DFT results

At the DFT-r2SCAN level, N on O's site next to a vacancy of Ga in beta-Ga2O3 (C2/m) (on the Ga site with 4 O neighbours at a mean 1.84 Å and the O site with 3 Ga neighbours at a mean 1.87 Å, net spin 1 μB at charge -1 and 0 μB at charge -2, in a metastable form at charge -1) (remark: one charge is never the lowest (negative U); the host also self-traps holes; such energies were too low in their lab check) shows a vertical optical ionization energy, hole to the valence band, initial charge state -1 of 3.01 eV. At the DFT-HSE06 level, La_Zr in monoclinic zirconia (#14) (total spin moment of 3 μB in the +2 charge state and 2 μB in the +1 charge state) (remark: the same atoms are lower as another defect; the host also self-traps holes; such energies were too low in their lab check) shows a vertical optical ionization energy, hole to the valence band, initial charge state +2 of 1.59 eV. At the DFT-HSE06 level, a nearest-neighbor Ga_Hf–V_O pair in ordered Hf0.5Zr0.5O2 (#7) (O site, 2 Hf + 1 Zr neighbours at a mean 2.11 Å, net moment 1 μB at charge +2 and 0 μB at charge +1) (remark: the host also self-traps holes; such energies were too low in their lab check) shows a vertical optical ionization energy, hole to the valence band, initial charge state +2 of 1.94 eV. At the DFT-HSE06 level, Re on Al's site in wurtzite AlN (P63mc) (net spin 5 μB at charge -1 and 4 μB at charge -2, in a metastable form at charge -2) (remark: such energies were too low in their lab check) shows a vertical photoionisation energy for electron release from charge state -2 of 1.27 eV and a vertical photoluminescence energy for hole capture at charge -2 of 4.32 eV. According to HISS, W_Hf in polar orthorhombic hafnium oxide (#29) (total spin moment of 2 μB in the -2 charge state and 1 μB in the -3 charge state) (remark: one charge is never the lowest (negative U); such values missed their lab check) has a vertical photoionisation energy for electron release from charge state -3 of 2.41 eV and a vertical photoluminescence energy for hole capture at charge -3 of 4.56 eV. According to DD-r²SCAN, Fe on Ti's site in anatase TiO2 (I41/amd) (net spin 4 μB at charge +2 and 3 μB at charge +1) (remark: the same atoms are lower as another defect; the spin is unsure; the host also self-traps holes; such values missed their lab check) has a vertical optical ionization energy, hole to the valence band, initial charge state +2 of 2.16 eV. According to DD-r²SCAN, Tc_Si in β-silicon nitride (#176) (total magnetic moment 1 μB for q = -2 and 0 μB for q = -3, metastable configuration at q = -3) (remark: one charge is never the lowest (negative U); a lower electronic state was found; such values missed their lab check) has a vertical photoionisation energy for electron release from charge state -3 of 1.55 eV and a vertical photoluminescence energy for hole capture at charge -3 of 5.40 eV. According to DFT-HSE06, a nearest-neighbor Sc_Si–C_i pair in 4H-silicon carbide (Si_k site, net magnetic moment 0 μB when the charge is -1 and 1 μB when it is -2) (remark: such energies were too low in their lab check) has a vertical photoionisation energy for electron release from charge state -2 of 0.88 eV and a vertical photoluminescence energy for hole capture at charge -2 of 2.26 eV. At the HISS level, Al_i in corundum (alumina) (total magnetic moment 0 μB for q = -1 and 1 μB for q = -2, metastable configuration at q = -1) (remark: a lower electronic state was found; such values missed their lab check) shows a vertical photoionisation energy for electron release from charge state -2 of 3.43 eV and a vertical photoluminescence energy for hole capture at charge -2 of 6.02 eV. According to HISS, a nearest-neighbor C_O–Li_i pair in quartz (silica) (#154) (total magnetic moment 1 μB for q = +2 and 2 μB for q = +1, metastable configuration at q = +1) (remark: one charge is never the lowest (negative U); the pair isn't bound at some charges; such values missed their lab check) has a vertical photoionisation energy for electron release from charge state +1 of 6.63 eV and a vertical photoluminescence energy for hole capture at charge +1 of 2.34 eV. According to DD-r²SCAN, Ca on Y's site in cubic Y2O3 (Ia-3) (on the Y site with 6 O neighbours at a mean 2.28 Å, net spin 2 μB at charge +1 and 1 μB at charge 0) (remark: the same atoms are lower as another defect; the host also self-traps holes; such values missed their lab check) has a vertical optical ionization energy, hole to the valence band, initial charge state +1 of 2.52 eV. According to DFT-r2SCAN, substitutional vanadium on the Al site in cubic aluminum arsenide (total spin moment of 2 μB in the 0 charge state and 3 μB in the -1 charge state) (remark: such energies were too low in their lab check) has a vertical photoionisation energy for electron release from charge state -1 of 0.39 eV, a vertical photoluminescence energy for hole capture at charge -1 of 1.42 eV and a vertical optical ionization energy, hole to the valence band, initial charge state 0 of 1.78 eV. At the DFT-HSE06 level, Pd_Ge in tetragonal germanium dioxide (total spin moment of 0 μB in the 0 charge state and 1 μB in the -1 charge state) (remark: such energies were too low in their lab check) shows a vertical photoionisation energy for electron release from charge state -1 of 1.93 eV and a vertical photoluminescence energy for hole capture at charge -1 of 1.84 eV. According to DFT-r2SCAN, a nearest-neighbor P_N–V_Ga pair in α-gallium nitride (total spin moment of 1 μB in the 0 charge state and 0 μB in the -1 charge state) (remark: the same atoms are lower as another defect; it has rearranged away from the named sites; one charge would lose its carrier to a band; such energies were too low in their lab check) has a vertical photoionisation energy for electron release from charge state -1 of 1.60 eV and a vertical photoluminescence energy for hole capture at charge -1 of 0.76 eV. According to DFT-HSE06, Ga_i in zinc blende gallium phosphide (#216) (total spin moment of 0 μB in the +1 charge state and 1 μB in the 0 charge state) (remark: one charge is never the lowest (negative U); such energies were too low in their lab check) has a vertical photoionisation energy for electron release from charge state 0 of 1.20 eV and a vertical photoluminescence energy for hole capture at charge 0 of 1.06 eV. According to DFT-r2SCAN, Ag on Zn's site next to a vacancy of O in wurtzite ZnO (P63mc) (net spin 1 μB at charge 0 and 0 μB at charge -1) (remark: one charge is never the lowest (negative U); such energies were too low in their lab check) has a vertical photoionisation energy for electron release from charge state -1 of 1.06 eV and a vertical photoluminescence energy for hole capture at charge -1 of 0.20 eV.